HfN [Fm-3m], Pt migration by the vacancy mechanism, on N's site, paired with a vacancy of N | PBEsol on r²SCAN geometries (remark: not checked against measurements; activation energies built on it missed their lab check) | barrier to long-range 3D migration 3.44 eV | E_saddle,max (solute hops) − E_min (solute–vacancy pair) 3.24 eV
InGaZnO4 (R3m) with Al on 4% of the Ga sites (4.9×10²⁰ cm⁻³), crystal with Ga and Zn in separate layers, periodic array of neutral dopants, at the undoped r2SCAN lattice, no spin-orbit coupling | TASK on r²SCAN geometries (remark: not checked against measurements) | VBM shift upon doping, with host-core alignment -0.008 eV | retained spectral weight at the valence band maximum (VBM) 100 % | Al character of the VBM 0.0 % | EC(doped) − EC(undoped) with the host cores aligned 0.017 eV | fraction of spectral weight preserved at the conduction band edge 100 % | fraction of the conduction band edge state on aluminum 0.3 %
Ge-Si bond breaking by HF2⁻(aq) in SiGe modeled as a Ge(SiH3)2(OH)-SiH3 cluster, 3 further explicit waters, etchant at 1 mol/L, direct path with no adduct | ωB97M-V/C-PCM//B3LYP-D4 (remark: this method missed its lab check) | free energy of the pre-reaction complex with respect to the isolated reactants at 25 °C 22.0 kJ mol⁻¹ | Gibbs free energy of the product complex relative to the separated reactants at 25 °C -4.9 kJ mol⁻¹
Al3Ir [P63/mmc, hexagonal], V_AlV_Ir | RPBE (remark: not checked against measurements; the crystal distorts easily, so it may depend on the cell; may not be converged with the cell's size) | E_bind for Al vacancy and Ir vacancy (energy released on pairing) 0.48 eV
zinc-blende GaAs [F-43m], interstitial Ru, in its lowest form at each charge | HSE06 | (+2/+1) charge transition level above the VBM at -1.5% hydrostatic volume change 0.240 eV | (+2/+1) charge transition level above the VBM at +1.5% hydrostatic volume change 0.235 eV | charge transition level ε(+2/+1) relative to the VBM at -2% biaxial strain in the (001) plane, most favorable defect orientation 0.008 eV | charge transition level ε(+2/+1) relative to the VBM at +2% biaxial strain in the (001) plane, most favorable defect orientation 0.008 eV | thermodynamic transition level (+2/+1) relative to the valence band maximum, uniaxial stress along [110] giving -1% strain, energetically preferred orientation 0.144 eV | thermodynamic transition level (+2/+1) relative to the valence band maximum, uniaxial stress along [110] giving +1% strain, energetically preferred orientation 0.183 eV
amorphous SiO2 with 4.1 OH per nm², reaction O-[C5H13O2Si]* + Ru(EtCp)2 → O-Ru(EtCp)* + [C5H13O2Si]EtCp (Ru(EtCp)2 = bis(ethylcyclopentadienyl)ruthenium) at a full inhibitor layer of trimethoxy(propyl)silane (bound by Si(nPr)(OMe)3 + H* → SiC5H13O2* + CH4O; 2.8 per nm²), less one molecule per cell,, 1.45 nm² cell, gas at 10 Pa | transition-state theory on HSE06-D3(BJ)//r²SCAN+rVV10 (remark: not checked against measurements; from a constrained structure, not a true saddle; one patch of a glass that a learned potential made; the slab has a lower form; with estimated vibrations) | log10[k(250 °C)/s⁻¹] for the adsorbed precursor state reacting -41.3
Ru(0001) with a quarter monolayer of atomic oxygen adsorbed at hcp hollows in a (2×2) arrangement, N atom (in C3H9AlN; bonded to 3 C and Al) of reacted AlH3(NMe3) (split into C3H11AlN (on O and Ru) and H (on Ru)), coverage 0.99 per nm² | PBEsol ΔSCF on r²SCAN+rVV10 geometries (remark: not checked against measurements; other products may be lower; the hole is probably overscreened in this small cell) | core-level N 1s binding-energy shift (relative to N bonded to 3 C and Al in gaseous AlH3(NMe3), after adding the adsorbate-free surface's work function) 0.33 eV
W(C2H5)F adsorbed on W(110) | rev-vdW-DF2 | q_Bader(ads) -0.31 e | Δφ on adsorption at 1.14 nm² per adsorbate -0.35 eV | upper end of the adsorbate's harmonic vibrational spectrum 2993 cm-1
the gas-phase dissociation SiH3SiH → Si(SiH3) + H | PBE0-D3(BJ)//ωB97X-D3(BJ) (remark: not checked against measurements) | energy required to break the bond at T = 0 K 3.04 eV
tetragonal (P42/nmc) ZrO2 with La on 3.12% of the cation sites, Gd on 3.12% of the cation sites and compensating vacancies on 1.56% of the O sites, stress-free, one quasi-random Zr30LaGdO63 cell | r²SCAN+rVV10 (remark: not checked against measurements) | arithmetic mean of the Voigt and Reuss bulk moduli 186 GPa | Hill-averaged shear modulus 70 GPa
wurtzite GaN with Gd on 16.7% of the cation sites, (0001) film at -2% biaxial strain, one quasi-random Ga40Gd8N48 cell, lowest unconstrained path found for polarization reversal in 48 formula units | HSE06 on r²SCAN+rVV10 geometries (remark: 4f levels left out) | computed band gap (at the transition state) 2.88 eV
WC [P-6m2, hexagonal], freestanding 2.41-nm-thick (0001)-oriented thin film, 17 atomic layers, both faces W-terminated | PBEsol on rescaled r²SCAN geometries (remark: not checked against measurements) | formation energy per atom relative to the bulk compound at 0 K (chemical potential of excess atoms taken from tungsten metal) 0.194 eV per atom | 0 K surface excess energy per nominal area with a metallic W reservoir for off-stoichiometric atoms 3.63 J/m²
thermal ALD of Al3Ti on Al-terminated Al3Ti(110) from TiCpCl3, then Al(N(CH3)2)3, then H2, doses: 10 Pa for 2 s then 100 Pa for 10 s then 100 Pa for 10 s, with 5 s purges | a mean-field microkinetic model on optB88-vdW//rev-vdW-DF2 (worse than guessing on published processes) (remark: this model missed its lab check; the model has no sink for the precursor's carbon, so any that stays limits growth; no growth of Al3Ti, with solid TiC favoured; that may be false, as this functional puts deposition too far uphill) | net growth per cycle of aluminum at a deposition temperature of 100 °C 0.00 atoms/nm² | net growth per cycle of titanium at a deposition temperature of 100 °C 0.00 atoms/nm² | net growth per cycle of aluminum at a deposition temperature of 200 °C 0.00 atoms/nm² | net growth per cycle of titanium at a deposition temperature of 200 °C 0.00 atoms/nm²
TiB2 [P6/mmm, hexagonal], Co solute, rich limits set by the pure elements or spontaneous vacancies, ignoring other compounds | r2SCAN (remark: not checked against measurements; may not be converged with the cell's size; this route is in doubt) | activation energy for interstitial diffusion at equilibrium under Ti-rich conditions, referenced to the most stable site 5.20 eV | activation energy for interstitial diffusion at equilibrium under B-rich conditions, referenced to the most stable site 6.40 eV
a-HfO2 (6.7 OH/nm²), dichlorobis(cyclopentadienyl)hafnium adsorbed on a full inhibitor layer of (dimethylamino)trimethylsilane (bound by SiMe3(NMe2) + H* → SiC3H9* + C2H7N; 2.5 per nm²), 1.19 nm² cell | transition-state theory on r²SCAN+rVV10 (remark: not checked against measurements; one patch of a glass that a learned potential made; with estimated vibrations) | Arrhenius Ea for molecular desorption at 250 °C 0.68 eV | log10 of the pre-exponential for desorption of the adsorbed molecule without reaction, in s⁻¹, at 250 °C 17.6 | log10 of the rate constant for non-dissociative desorption in s⁻¹ at 150 °C 9.6 | log10 of the rate constant for non-dissociative desorption in s⁻¹ at 250 °C 11.1 | log10 of the rate constant for non-dissociative desorption in s⁻¹ at 350 °C 12.2
clean Mo(110), reaction [C2H5O]* + Hf(NMe2)4 → NMe2* + [C2H5O]Hf(NMe2)3 (Hf(NMe2)4 = tetrakis(dimethylamido)hafnium) at a full inhibitor layer of ethanol (bound by EtOH → C2H5O* + ½ H2; 5.9 per nm²), less one molecule per cell,, 1.54 nm² cell | rev-vdW-DF2//r²SCAN+rVV10 (remark: not checked against measurements; the reference layer relaxed to a lower form; the top may be a constrained point on the way into the layer) | ETS relative to the separated reactants 2.14 eV
one adsorbed Cu atom at a B-type step (triangular microfacet) of Cu(111) with an alternating Cu–Mg step edge | transition-state theory on PBEsol with r²SCAN+rVV10's prefactor (remark: the same calculation in r2SCAN+rVV10 missed its lab check on barriers; the adatom is metastable, as it's lower once it enters or rearranges the surface; the added element's arrangement is assumed; the prefactor is assumed, and may be tenfold off; only a scale, as the barrier is under 3 kT) | frequency per pathway of exchange descent at the step edge at 400 °C 1.1e+11 s⁻¹
dissociative electron capture by gaseous TiF2Cl2 to give TiFCl2⁻ and atomic fluorine | B2GP-PLYP-D3(BJ)//ωB97X-D3(BJ) (remark: not checked against measurements) | thermodynamic energy threshold E_thr at 0 K 3.83 eV
gas-phase dissociative electron attachment e⁻ + Te(iPr)Cl → Te(iPr)⁻ + Cl | r²SCAN-D4//ωB97X-D3(BJ) (remark: not checked against measurements) | thermodynamic energy threshold E_thr at 0 K 0.98 eV
one zinc atom on an unsupported 1H-phase TaS2 monolayer with one sulfur vacancy on the upper side, where it lands from above | rev-vdW-DF2 | Bader effective charge of Zn, positive for electron loss 0.21 e | Hirshfeld spin moment of Zn 0.00 Bohr magnetons | total magnetic moment 0 Bohr magnetons | shortest Zn–Ta distance d_min 2.86 Å
a 2-atom Ir cluster on monolayer WS2, lowest form found, unreacted with the surface | rev-vdW-DF2 (remark: the same calculation in r2SCAN+rVV10 missed its lab check; rests on an intact structure that is metastable against reacting with the surface; the flat form isn't level) | Eb/n relative to isolated adatoms (positive = attractive) 0.44 eV | energy to remove one atom from the cluster as an isolated adatom 0.88 eV | ΔE per atom relative to bulk metal 4.18 eV | binding energy per atom relative to free atoms (positive = bound) 3.52 eV
pristine monoclinic ZrO2(-111) slab after adding 10.5 HBr per nm² as adsorbate, 1.33 nm² cell | r²SCAN+rVV10 (remark: a rebuilt layer, which a real surface needn't reach; from a provisional projection) | mean ICOHP for H-O pairs where the added H binds to 1 O -8.98 eV | average H–O ICOBI of added H atoms coordinated to 1 O 0.72
diamond-cubic Ge [Fd-3m, cubic], B_Ge–H_i center, at the measured lattice, charge 0, C3v symmetry, local vibrational mode: the highest of 4, mainly a stretch of B-H | r2SCAN | proportion of the vibrational mode's kinetic energy localised on the hydrogen of the defect 0.97 | proportion of the vibrational mode's kinetic energy localised on the boron of the defect 0.03 | angle between ⟨111⟩ and the displacement of the defect H atom 0 °
amorphous mixed oxide of indium, gallium and zinc in the atomic proportions 2:1:2, O atom (neighbours Zn at 1.95 Å (which has 4 O), Zn at 1.97 Å (5 O), Zn at 1.98 Å (3 O), In at 2.21 Å (4 O); 2.68 Å from the defect) at interstitial H (charge -1; as H on metal; nearest metals Zn at 1.6 Å, In at 2.0 Å, Zn at 2.8 Å, Zn at 3.5 Å and Zn at 3.6 Å) | LAK ΔSCF on r²SCAN geometries (remark: not checked against measurements; a learned potential made the glass; usually not the lowest form at this charge; without the cell's charged background, about 0.2 eV higher per unit of positive charge) | O 1s core-level binding energy shift relative to the O average in the defect-free film -0.77 eV
gas-phase electron-impact dissociative ionization e + Fe(O2CH)2 → Fe(O2CH)⁺ + O2CH + 2e | B2GP-PLYP-D3(BJ)//ωB97X-D3(BJ) (remark: not checked against measurements) | thermodynamic energy threshold E_thr at 0 K 12.52 eV
Au [Fm-3m], Au vacancy at the top of the slip by 1/6[11-2] on (111) | r2SCAN (remark: not checked against measurements) | segregation energy at the site closest to the fault plane (negative = bound) 0.092 eV | minimum segregation energy among sites near the fault, negative if attractive 0.004 eV
a-InGaZnO4 (cooling rate 3 K/ps), O atom (of a hydroxyl; neighbours Ga at 1.87 Å (which has 4 O), Zn at 2.01 Å (4 O); H at 0.969 Å; 0.97 Å from the defect) at interstitial H (charge -1; as a hydroxyl; nearest metals Ga at 2.4 Å, Zn at 2.5 Å, Zn at 2.9 Å, Zn at 2.9 Å and Ga at 3.1 Å) | HSE06 on r²SCAN geometries (remark: such values missed their lab check; a learned potential made the glass; metals trap two of the electrons, and in HSE06 such forms are almost never as stable as charge +1) | ¹⁷O quadrupolar coupling constant C_Q -7.05 MHz | quadrupolar asymmetry parameter ηQ 0.77
gaseous Fe(dmbd), name: (2,3-dimethylbutadiene)iron | ωB97M-V//ωB97X-D3(BJ) (remark: not checked against measurements) | adiabatic ionization energy (AIE) 5.92 eV
zinc-blende Ge0.5Si0.5, point defect Cr_Si | DD-RSH-CAM (remark: may be too deep; less sure for a partly filled d or f shell; this method missed its lab check) | ε(0/−) − Ev 0.61 eV | Ec − ε(0/−) 0.40 eV
gaseous Zn2(C8H18NO)2(Et)2 in the saturated vapor over solid Zn2(C8H18NO)2(Et)2 (C8H18NO has SMILES CC(CN(C)C)C(C)(C)[O-]), molecular crystal, space group P21/c, 2 formula units per primitive cell | r²SCAN+rVV10//rev-vdW-DF2 (remark: the same calculation in rev-vdW-DF2 missed its lab check on differences between like compounds; melting and decomposition are ignored) | molar fraction at a saturation vapour pressure of 1 Torr 1
Si(111), with one H on each top Si atom, etch step (*Si)GeF3 + HF(g) + H2O(g) → *SiH + GeF4(g) + H2O(g) (HF breaking the last Ge-Si back bond, with H2O as the proton's relay), 1.15 nm² cell | rev-vdW-DF2//r²SCAN+rVV10 (remark: not checked against measurements) | co-adsorption energy of both molecules before reaction (negative if bound) -0.90 eV | ΔE_rxn (separated reactants → separated products) 0.46 eV | energy of the adsorbed product state with respect to the separated reactants -0.15 eV | energy change on desorption of both gaseous products 0.61 eV
fluorine-doped SnO2 (space group P42/mnm) with 3.12% of the oxygen substituted (1.7×10²¹ dopant atoms/cm³), periodic array of neutral dopants, at the undoped r2SCAN lattice, no spin-orbit coupling | LAK on r²SCAN geometries (remark: not checked against measurements) | VBM shift upon doping, with host-core alignment -0.069 eV | retained spectral weight at the valence band maximum (VBM) 95 % | F character of the VBM 0.2 % | EC(doped) − EC(undoped) with the host cores aligned -0.153 eV | fraction of spectral weight preserved at the conduction band edge 99 % | fraction of the conduction band edge state on fluorine 0.7 %